Computed values

[DFT (LDA)] CuRh2O4 [Fd-3m]: magnetic moment per atom = 0.0 Bohr magnetons per atom